r2SCAN on HSE06 geometries gives the F_N-Fe_Ga associate in wurtzite gallium mononitride (charge +1, spin 2, about Cs symmetry, nucleus: Ga with 4 N at 1.91 to 1.96 Å, 3.22 Å from the atom with the most spin, mean of 2 alike) a quadrupole coupling eQVzz/h of ⁶⁹Ga of 7.51 MHz and a net spin on the atom (in its Voronoi cell) of 0.011 electrons.